Calculated properties

r2SCAN+rVV10 run on otherwise bare AlN(10-10), reaction GeH4(g) + NH2* → NH(GeH3)* + H2(g) (exchange with a surface group; the molecule's Ge atom gives one of its own H atoms to the leaving group, and takes the surface's) at a surface Al atom, H* on an N next to the site, 1.23 nm² cell (remark: the reference surface relaxed to a lower form; the surface rearranged as it relaxed) finished: zero-point correction to the activation barrier (from an intermediate) = -0.21 eV, zero-point correction to the transition-state energy (relative to the separated reactants) = -0.15 eV, zero-point correction to the adsorption energy before reaction = 0.04 eV, zero-point correction to the reaction energy (from the separated reactants to the separated products) = -0.20 eV